Computed values

Within DFT (PBEsol), the band of the Si-O stretch of OH bonded to Si (mixed with the bend of OH bonded to Si; motion of the slab's own bonds; the highest in wavenumber of 3 such; one mode per cell) at the reacting site after the step O-H* + SiMe3Cl → O-SiMe3* + HCl on amorphous SiO$_{2}$ with a surface OH density of 4.1 nm⁻² (slab model with a cell area of 1.5 nm²) (remark: one small patch, and a learned potential made the glass; the product may have lower forms) is found to have an average bond length for the stretching mode of 1.602 Å. Within DFT (PBEsol), the band of the symmetric N-H stretch of weakly hydrogen-bonded NH2 bonded to Hf and Si (one mode per cell) at the reacting site before the step N-Hf(NH2)(NMe2)2* + NH3 → N-Hf(NH2)2(NMe2)* + HNMe2 (earlier: Hf(NMe2)4 binds at N-H and loses NMe2 as HNMe2, then NH3 replaces the grafted group's NMe2 with NH2, releasing HNMe2) on β-Si$_{3}$N$_{4}$(0001) surface terminated with 6.0 NH$_{2}$ and 6.0 NH per nm² (slab model with a cell area of 1.5 nm²) is found to have an average bond length for the stretching mode of 1.027 Å. The band of the O-H stretch of weakly hydrogen-bonded OH bonded to three Zn (one mode per cell) at the reacting site after the step O-H* + SiMe3(NMe2) → O-SiMe3* + HNMe2 on hydroxylated wurtzite ZnO(0001) slab carrying 5.6 bridging OH groups per square nanometer (slab model with a cell area of 1.1 nm²) was studied in r2SCAN+rVV10 (remark: the slab has an unscreened polarization field; the product may have lower forms), where its average bond length for the stretching mode equals 0.961 Å, its Cartesian IFC between the bonded atoms in the bond direction equals 50.0 eV/Å² and its H···C hydrogen-bond length equals 2.54 Å. Within rev-vdW-DF2, the band of the antisymmetric Pt-O stretch of O bonded to three Pt (2 modes per cell) at the reacting site after the step MoO2Cl2 → MoOCl2* + O* on bare Pt(111) (1.1 nm² cell) (remark: the product may have lower forms) is found to have an average bond length for the stretching mode of 2.051 Å.